Simulation summary

Q: What does DFT-HSE06 give for the (0 0 1) face of orthorhombic Al9NbTi2 in #71 (film thickness 11.5 Å)?
A: The electronic density of states near the Fermi level (within about 0.2 eV) is 0.424 states/eV per atom.

Task: estimate the PET-OMAD-S (machine-learned potential) result for HgZn4Te5 in R3m.
Answer: minimum optical phonon frequency ω_min at the Γ point (imaginary modes negative) 19.83 cm⁻¹

Q: What does DFT-HSE06 give for the (11-20) face of hexagonal ordered ScP0.5As0.5 in #194 (film thickness 5.6 Å) (remark: doubtful: this k-mesh is coarse for a metal)?
A: The conduction band minimum below the vacuum level is 4.00 eV.

Task: estimate the DFT-HSE06 result for the (1 1 0) face of tetragonal AgCuScY in #99 (film thickness 9.5 Å) (remark: doubtful: it includes the strain energy of another functional's geometry).
Answer: surface energy 1.13 J/m2

Task: estimate the HISS result for cubic Ba3InO in #221.
Answer: electronic density of states near the Fermi level (within about 0.4 eV) 0.686 states/eV per atom

Q: What does SG4 give for orthorhombic Sn4Zn in #68 (remark: doubtful: it includes the strain energy of another functional's geometry)?
A: The ΔH_f is -0.03 eV/atom.

Task: estimate the PET-MAD-S 1.6 (machine-learned potential) result for Ag5Cu in Amm2.
Answer: arithmetic mean of the Voigt and Reuss shear moduli 31.70 GPa, isotropic Young's modulus in the Voigt–Reuss–Hill (VRH) scheme 85.29 GPa, Poisson's ratio from the Hill-averaged bulk and shear moduli 0.345, polycrystalline longitudinal sound velocity 3.640 km/s, shear sound speed (polycrystalline) 1.769 km/s and Debye temperature derived from elastic moduli 232.6 K

Task: estimate the DFT-PBEsol result for Cr substituting for Mo (15-fold site) in Mo4Ni3 in Cmmm (1 in 16) (remark: doubtful: the cells may be in different spin or electronic states, so their differences needn't come from the stated change).
Answer: electronic density of states near the Fermi level (within about 0.4 eV) 1.134 states/eV per atom

Task: estimate the PET-OMat-S (machine-learned potential) result for the point defect Vac_Si^0 (next to 1 Nb, 4 Si and 3 Ti) in monoclinic NbSi4Ti in #12 (36-atom simulation cell, with respect to the elemental phases).
Answer: formation energy E_f 0.97 eV

Task: estimate the MS-PBEl result for the (1 1 1) face of cubic GaIn8Pt3 in #221 (film thickness 11.1 Å) (remark: doubtful).
Answer: electronic density of states near the Fermi level (within about 0.2 eV) 0.428 states/eV per atom

Task: estimate the DFT-r2SCAN result for monoclinic GeNi3Si2 in #11.
Answer: a-axis lattice constant 5.701 angstrom, lattice parameter b 3.156 angstrom and c 7.943 angstrom

Task: estimate the DFT-PBEsol result for monoclinic Co2IrMo2Si4 in #8.
Answer: V/N 14.3 Å3/atom

Task: estimate the HSE03 result for hexagonal FeGa3Ge2La3 in #189.
Answer: electronic density of states near the Fermi level (within about 0.2 eV) 0.343 states/eV per atom

Q: What does DFT-r2SCAN give for the point defect Vac_Sb^0 (site 2 of 2) in tetragonal Ba8Sb5Te in #82 (28-atom simulation cell, with respect to the elemental phases)?
A: The formation energy E_f is 1.60 eV.

Q: What does LC-ωPBE give for the point defect Cl_i^0 in rhombohedral Cl12CoSc7 in #148 (calculated in a cell of 40 atoms)?
A: The total magnetization of the cell is 1 μ_B and the largest local spin magnetic moment μ_spin is 0.419 μ_B.

Task: estimate the PET-OMAD-S (machine-learned potential) result for monoclinic C5Mo3NTa3 in #3.
Answer: V/N 10.6 Å3/atom

Task: estimate the DFT-PBEsol result for Sr4Mg5La in P4/mmm.
Answer: V/N 34.0 Å3/atom

Task: estimate the DFT-PBEsol result for the (1 1 0) face of tetragonal PtTa5W4 in #123 (film thickness 9.1 Å).
Answer: electronic density of states near the Fermi level (within about 0.2 eV) 0.726 states/eV per atom

Q: What does SCAN give for monoclinic Al4NbTi in #6 (remark: doubtful: it includes the strain energy of another functional's geometry)?
A: The enthalpy of mixing ΔH_mix from the Cmmm end members TiAl2 and NbAl2 is -8.806 meV/atom.

Q: What does DFT-PBEsol give for Mn substituting for Fe (6-fold site) in La2Fe3 in P-3m1 (1 in 18)?
A: The substitutional energy is 0.26 eV.

Q: What does DFT-PBEsol give for a (110) film of NbPd2Pt4 (~11 Å thick, indexed on the ordered crystal's axes, outermost Pd replaced by Au)?
A: The mean NN distance is 2.668 angstrom, the thickness excluding van der Waals radii is 9.785 angstrom and the nearest-neighbour distance from a substitution site to the rest of the slab is 2.744 angstrom.

Q: What does DFT-PBEsol give for the (10-10) face of hexagonal AlCCrTa in #186 (film thickness 12.9 Å)?
A: The electronic density of states near the Fermi level (within about 0.2 eV) is 0.688 states/eV per atom, the spin polarisation in the vicinity of the Fermi level is 8.50 % and the largest local spin magnetic moment μ_spin is 1.999 μ_B.

Q: What does HISS give for the point defect In_Ga in rhombohedral ordered Sc0.4Ga0.2Al0.4N in #166 (1 in every 4 substituted)?
A: The computed max. energy gap near E_F is 3.096 eV and the computed gap between the highest occupied and lowest unoccupied levels is 3.096 eV.

Q: What does HSE06+D3 give for a neutral Br vacancy in Al2S2ClBr in Cm (36-atom cell)?
A: The computed max. energy gap near E_F is 2.231 eV, the computed gap between the highest occupied and lowest unoccupied levels is 2.231 eV, the total magnetization of the cell is 1 μ_B and the largest local spin magnetic moment μ_spin is 0.238 μ_B.